Computed values

When the S_Ti substitutional defect at the (101) twin boundary in C54-type TiSi<sub>2</sub> (substituting on the most compressed Ti site, one solute atom per 0.80 nm², with a the shortest axis and c the longest) is calculated with DFT (r2SCAN) (remark: not checked against measurements), the solute segregation energy, referenced to a substitutional site in bulk TiSi<sub>2</sub> (negative values favour segregation) is 0.52 eV.
When cyclo[C(C(CH<sub>2</sub>)(CH<sub>3</sub>))CHCHC(CH<sub>3</sub>)CHCH](ads) → cyclo[C(C(CH)(CH<sub>3</sub>))CHCHC(CH<sub>3</sub>)CHCH](ads) + H(ads) on Ru(0001) is calculated with harmonic transition-state theory on optB88-vdW//rev-vdW-DF2 (remark: the same calculation in rev-vdW-DF2 missed its lab check on barriers), the log10 of the rate constant of the forward reaction in s⁻¹ at 200 °C is 9.0, the log10 of the rate constant of the forward reaction in s⁻¹ at 300 °C is 9.7, the log10 of the rate constant of the forward reaction in s⁻¹ at 400 °C is 10.3, the log10 of the reverse reaction rate per site in s⁻¹ at unit coverages and 300 °C is 7.4 and the reactive sticking coefficient at 300 °C (log10) is 0.0.
We ran LC-ωPBE-D3(BJ)/SMD//B3LYP-D4 with no outer waters on the aqueous conversion of [Ti(C2O4)(OH)3(H2O)]⁻ (distorted octahedral, singlet, ligand bound by 2 carboxyl O) to [Ti(C2O4)(OH)3]⁻ (trigonal bipyramidal, singlet, ligand bound by 2 carboxyl O) (balanced by liquid water; ligand, in any protonation state: oxalate) (remark: not checked against measurements) and found that its standard Gibbs free energy change at 25 °C is 0.8 kJ/mol.
We ran RPBE on the point defect Pt<sub>Rh</sub> in orthorhombic RhSi (rhodium silicide) (space group Pnma) (remark: not checked against measurements) and found that its relative formation energy of Pt (most stable site = 0) under extreme Rh-rich conditions, at which a native defect forms at no energy cost is 0.42 eV, its relative formation energy of Pt (most stable site = 0) under extreme Si-rich conditions, at which a native defect forms at no energy cost is 0.00 eV and its defect formation energy relative to the lowest-energy Pt site, with chemical potentials halfway between their extremes is 0.00 eV.
We ran B2GP-PLYP-D3(BJ)//ωB97X-D3(BJ) on the gas-phase dissociative ionization e⁻ + OtBu → Me2CO + CH3⁺ + 2 e⁻ (parent molecule: tert-butoxyl radical) (remark: not checked against measurements) and found that its thermodynamic energy threshold E<sub>thr</sub> at 0 K is 9.75 eV.
We ran harmonic transition-state theory on rev-vdW-DF2 on the reaction SiHI3* → SiHI2* + I* on Si-terminated ZrSi2(021) (axes c < a < b) (remark: this method missed its lab check on barriers; no saddle, as the path falls straight to the products) and found that its log10 of the rate constant of the forward reaction in s⁻¹ at 200 °C is 11.4, its log10 of the rate constant of the forward reaction in s⁻¹ at 300 °C is 11.6, its log10 of the rate constant of the forward reaction in s⁻¹ at 400 °C is 11.7, its log10 of the reverse reaction rate per site in s⁻¹ at unit coverages and 300 °C is -3.6 and its reactive sticking coefficient at 300 °C (log10) is 0.0.
When the reaction O-[C5H13O2Si]* + Hf(NMe2)4 → O-Hf(NMe2)3* + [C5H13O2Si]NMe2 (Hf(NMe2)4 = tetrakis(dimethylamido)hafnium) at a full inhibitor layer of trimethoxy(propyl)silane (bound by Si(nPr)(OMe)3 + H* → SiC5H13O2* + CH4O; 2.8 per nm²), less one molecule per cell, on amorphous SiO<sub>2</sub> with 4.1 OH/nm² (slab cell with a surface area of 1.45 nm²) is calculated with optB88-vdW//r2SCAN+rVV10 (remark: not checked against measurements; one patch of a glass that a learned potential made; the slab has a lower form), the reaction energy from the separated reactants to the adsorbed products is -0.41 eV and the reaction energy between isolated reactants and isolated products is -0.54 eV.
We ran B2GP-PLYP-D3(BJ)//ωB97X-D3(BJ) on gaseous Ni(iPr-amd) (name: (N,N'-diisopropylacetamidinato)nickel) (remark: not checked against measurements; lacks the spin-orbit correction; an electronic state is unsure; not a one-electron transition, so may not be a spectrum's first strong band) and found that its anion vertical detachment energy (after anion rearrangement) is 1.40 eV.
We ran HSE06 on r2SCAN geometries on a Zn atom (bonded to 4 O; to 5 O without the defect; 2.36 Å from the defect) at an O vacancy holding one H (charge +1; as H on metal; the missing O was bonded to 1 In and 3 Zn; nearest metals Zn at 1.8 Å, In at 2.1 Å, Zn at 2.4 Å, Zn at 2.4 Å and In at 3.6 Å) in a-In–Ga–Zn–O with cation ratio In:Ga:Zn = 5:1:6 (remark: such values missed their lab check; a learned potential made the glass) and found that its ⁶⁷Zn quadrupolar coupling constant C_Q is 27.2 MHz.
We ran RPBE on interstitial Al in Ni5Al3 (space group Cmmm) (with the a axis shorter than b) (remark: the same calculation in r2SCAN missed its lab check on diffusion in compounds; its lowest form is Al on Ni's site plus Ni interstitial; a lower path may exist) and found that its diffusion barrier along [010] with the lowest metastable state along the pathway as the energy zero is 0.42 eV, its E<sub>TS</sub> for migration along [010], with the unreconstructed defect as the energy zero is 0.89 eV, its E<sub>m</sub> along c is 1.34 eV, its defect formation energy plus migration barrier along the c axis, stoichiometric crystal at 300 °C is 4.94 eV, its migration barrier along the c axis relative to the lowest metastable state on the path is 0.42 eV and its E<sub>TS</sub> for migration along [001], with the unreconstructed defect as the energy zero is 0.89 eV.
We ran r2SCAN on HSE06 geometries on the Mg<sub>Ga</sub>-v<sub>O</sub> complex in beta-gallium oxide (space group C2/m) (charge state 0, S = 1/2, at the O site coordinated by 3 Ga (mean bond length 1.91 Å) and the Ga site coordinated by 6 O (mean bond length 2.00 Å), approximately C1 symmetry) (remark: this charge is never the stable one) and found that its total spin population on the Ga atoms is 0.59 electrons, its total spin population on the Mg atoms is 0.05 electrons and its total spin population on the O atoms is 0.36 electrons.
We ran PBEsol on r2SCAN+rVV10 geometries on a polar o-phase (Pca21) HfO<sub>2</sub> (110) film with 8 layers of metal ions and vacuum on both sides (c-axis polarization, 4 H<sub>2</sub>O added to each side of the slab, in-plane cell area 36 Å²) (remark: the same calculation in r2SCAN+rVV10 missed its lab check) and found that its surface energy σ (mean of both faces, relative to the crystal and free H2O at 0 K) is -0.74 J/m² and its integral adsorption energy per H<sub>2</sub>O, starting from the uncovered film (negative for exothermic uptake) is -1.378 eV.
We ran DFT (r2SCAN) on Ti5Si3 (space group P63/mcm) (remark: not checked against measurements) and found that its PDOS_Ti-s(E<sub>F</sub>)/ΣPDOS(E<sub>F</sub>) is 1 %, its Ti p-orbital share of the PDOS at E<sub>F</sub> is 3 %, its Ti-d fraction of the projected DOS at the Fermi energy is 90 %, its Si p-orbital share of the PDOS at E<sub>F</sub> is 4 % and its Si-d fraction of the projected DOS at the Fermi energy is 1 %.
We ran r2SCAN-D4//ωB97X-D3(BJ) on the gas-phase ion-pair formation e⁻ + ZrCl4(PH3) → ZrCl4⁻ + PH3⁺ + e⁻ (remark: not checked against measurements) and found that its thermodynamic energy threshold E<sub>thr</sub> at 0 K is 8.54 eV.
When N on O's site in amorphous InGaZnO4 of low density (5.53 g/cm³) (at an O site originally bonded to Zn at 1.96 Å, In at 2.05 Å, In at 2.07 Å) is calculated with HSE06 (relaxed in HSE06) (remark: a learned potential made the glass; not checked against measurements, and a related check on crystals missed; one site in one model), the incorporation energy of ½N<sub>2</sub> into the O vacancy (initial charge 0, final charge -1, Fermi energy at the CBM, negative if exothermic) is 0.54 eV and the incorporation energy of ½N<sub>2</sub> into the O vacancy (initial charge +2, final charge -1, Fermi energy at the CBM, negative if exothermic) is -0.47 eV.
We ran PBE0-D3(BJ)//ωB97X-D3(BJ) on the gas-phase dissociation WO2Me2 → WO2Me + CH3 (remark: not checked against measurements) and found that its D_0 is 3.52 eV.
We ran harmonic transition-state theory on optB88-vdW//rev-vdW-DF2 on the reaction AlH3(N(CH3)3)* → AlH3* + N(CH3)3* on Al/Ni-terminated NiAl(110) precovered with 3.2 CH2CHCH2 per nm² (lateral cell area: 0.94 nm²) (remark: the same calculation in rev-vdW-DF2 missed its lab check on clean surfaces' barriers; only an estimate, as no saddle converged; may be too fast, as any rise to the separated fragments isn't counted) and found that its log10 of the rate constant of the forward reaction in s⁻¹ at 200 °C is 9.3, its log10 of the rate constant of the forward reaction in s⁻¹ at 300 °C is 10.1, its log10 of the rate constant of the forward reaction in s⁻¹ at 400 °C is 10.6 and its log₁₀ of the reaction probability per gas-surface collision at 300 °C, without blocking by the layer is 0.0.
We ran rev-vdW-DF2 on CrB-type zirconium monosilicide and found that its minimum Si-Si distance is 2.452 angstrom, its nearest Si–Zr separation is 2.737 angstrom and its minimum Zr-Zr distance is 3.377 angstrom.
When the gas-phase reaction B(OMe)3 + H2S → B(OMe)2(SH) + MeOH is calculated with transition-state theory on ωB97M-V//PBE0-D3(BJ) (remark: not checked against measurements; the barrier from the reactants' complex may be much higher), the log10 of the reaction frequency per molecule (s⁻¹) in 100 Pa of co-reactant at 200 °C is -10.9, the log10 of the reaction frequency per molecule (s⁻¹) in 100 Pa of co-reactant at 300 °C is -8.5 and the log10 of the reaction frequency per molecule (s⁻¹) in 100 Pa of co-reactant at 400 °C is -6.8.
When the reaction of the HF<sub>2</sub>⁻ ion with GeH(SiH<sub>3</sub>)<sub>2</sub>-H (a cluster model of SiGe) in water that breaks the Ge-H bond (adduct-free direct pathway, 1 M etchant, 3 added explicit waters) is calculated with PBE0-D3(BJ)/SMD//B3LYP-D4 (remark: this method missed its lab check; ωB97M-V's barriers for Ge and SiGe are far above those from measured etch rates), the maximum Gibbs energy rise from the reactants or any minimum to a later transition state at 25 °C is 136.6 kJ/mol and the per-bond log10 TST rate (rate in s⁻¹) for 1 M etchant at T = 25 °C is -11.1.
When Ag substituting for Si at the (110) twin boundary in MnP-type NiSi (1.47 solute atoms per nm²) is calculated with RPBE (remark: not checked against measurements), the segregation energy relative to the equivalent site in bulk NiSi (negative if bound), most stable site is -0.49 eV.
We ran DFT (r2SCAN) on Sc-doped polar orthorhombic ZrO<sub>2</sub> (Pca2₁) with Sc on 6.25% of cation sites and charge-compensating vacancies on 1.56% of O sites ((111) layer under equibiaxial strain of -1%, one Zr<sub>30</sub>Sc<sub>2</sub>O<sub>63</sub> special quasi-random cell, domain-wall-free switching with interchange of spacer and polar sublayers) (remark: not checked against measurements) and found that its energy barrier to polarisation reversal, ΔE<sub>b</sub> is 37.6 meV per formula unit, its ΔE(reversed − initial), same dopant site occupancy is 15.5 meV per formula unit and its switched charge density along c divided by two (P<sub>s</sub>) is 50.2 μC cm⁻².
When a Si dangling bond (backed by two Si and one Ge, a model of the Pb1 centre) near the interface of SiO<sub>2</sub> on Si<sub>0.75</sub>Ge<sub>0.25</sub>(001) pseudomorphic to Si (1.0 Å into the Si0.75Ge0.25 from interface 1, total charge 0, reaction: Si• + H2 → Si-H + H) is calculated with RPBE (remark: one path at one site in one model; the same calculation in HSE06 missed its lab check), the energy of the initial state with respect to the neutral dangling bond plus free H<sub>2</sub> is 0.43 eV, the energy of the transition state with respect to the neutral dangling bond plus free H<sub>2</sub> is 1.75 eV, the final-state energy, E<sub>FS</sub>, with the bare neutral dangling bond and H<sub>2</sub> in the gas phase as the energy zero is 1.56 eV and the reaction energy for infinitely separated reactants and products is 1.46 eV.
When the ligand-exchange reaction [Cu(H<sub>2</sub>O)<sub>4</sub>]⁺ + N<sub>2</sub>H<sub>4</sub> → [Cu(N<sub>2</sub>H<sub>4</sub>)(H<sub>2</sub>O)<sub>2</sub>]⁺ + 2 H<sub>2</sub>O in aqueous solution (ligand, in any protonation state: hydrazine) is calculated with ωB97M-V/C-PCM//B3LYP-D4 with no outer waters (remark: the same calculation in ωB97M-V/SMD missed its lab check), the log K for binding at 25 °C is 5.0.